First-principles data

clean Cu(111) surface, C atom (in C3H9Si; bonded to 3 H and Si; one of 3 alike) of the adsorbed product of the step SiMe3(NMe2) → SiMe3* + NMe2*, 1.14 nm⁻² coverage | PBEsol ΔSCF on r2SCAN+rVV10 geometries (remark: its lab check passed, but had no case like this; the product may have lower forms) | core-level C 1s binding energy (from the Fermi level, calibrated to one measured line): 283.68 eV
a-InGaZnO4 (low density, 5.24 g/cc), Zn atom (bonded to 4 O; 2.65 Å from the defect) at interstitial H (charge -1; as a hydroxyl; nearest metals Ga at 2.4 Å, Zn at 2.5 Å, Ga at 2.6 Å, Zn at 2.6 Å and Zn at 3.0 Å) | HSE06 on r2SCAN geometries (remark: such values missed their lab check; a learned potential made the glass; metals trap two of the electrons, and in HSE06 such forms are almost never as stable as charge +1; includes a lasting rearrangement of the glass) | quadrupole coupling C_Q of ⁶⁷Zn: -25.2 MHz